r2SCAN gives BiSnSc4Te2 (P2/m) a ΔHf of -1.08 eV/atom. HSE06 predicts that CoPtGeSi3 (R3m) has a ΔHf of -0.36 eV/atom. r2SCAN predicts that CdCs4As2 (R-3m) has a ΔHf of -0.56 eV/atom. rev-vdW-DF2 gives PtTiSe4 (P2/m) a ΔHf of -0.68 eV/atom. BEEF-vdW predicts that Pd5MnCo6Fe4 (P-1) (remark: doubtful: it includes the strain energy of another functional's geometry) has a ΔHf of 0.09 eV/atom. r2SCAN gives CsLiCdF6 (P-31c) a ΔHf of -2.08 eV/atom. r2SCAN predicts that B5SbAs4 (R3m) has a ΔHf of 0.03 eV/atom. HSE06 gives Ta2Mg2SrO8 (R3m) a ΔHf of -2.72 eV/atom. HSE06 predicts that Cd3Pb2S3Se2 (R3m) has a ΔHf of -0.58 eV/atom. rev-vdW-DF2 gives PtZrVS6 (P3m1) a ΔHf of -1.02 eV/atom. LDA predicts that SnCdSeTe (Amm2) (remark: doubtful: it includes the strain energy of another functional's geometry) has a ΔHf of -0.18 eV/atom. mBEEF predicts that MnTa2S2Se4 (P3m1) (remark: doubtful: it includes the strain energy of another functional's geometry) has a ΔHf of -0.64 eV/atom. vdW-DF predicts that Pb2Si3O8 (C2/m) (remark: doubtful: it includes the strain energy of another functional's geometry) has a ΔHf of -2.10 eV/atom. r2SCAN gives AuRbH2S2 (Pm) a ΔHf of -0.43 eV/atom. OFR2 gives BiCu3 (P6_3/mmc) (remark: doubtful: it includes the strain energy of another functional's geometry) a ΔHf of 0.18 eV/atom. optB88-vdW predicts that Ga2Al5Sb7 (R3m) (remark: doubtful: it includes the strain energy of another functional's geometry) has a ΔHf of -0.24 eV/atom. PET-MAD-S 1.6 (machine-learned potential) gives NaKRbSb (P6_3mc) a ΔHf of -0.58 eV/atom. rVV10 gives HfNbSe4 (P-3m1) a ΔHf of -1.00 eV/atom. PBEsol predicts that FeMo4 (I4/m) has a ΔHf of 0.12 eV/atom. HSE06 predicts that Li2Ba2SbBi (P-6m2) has a ΔHf of -1.05 eV/atom. r2SCAN gives WO2 (Fm-3m) a ΔHf of -1.53 eV/atom. In experiments on WO2 (monoclinic, P21/c), the formation enthalpy is -589.5 kJ/mol (298 K). HSE06 predicts that Al2S2Se (I4_1md) (remark: doubtful: it includes the strain energy of another functional's geometry) has a ΔHf of -1.13 eV/atom. PBEsol gives PdZn8 (I4/mmm) a ΔHf of -0.13 eV/atom. PBEsol predicts that Ga5N3PAs (R3m) has a ΔHf of -0.23 eV/atom.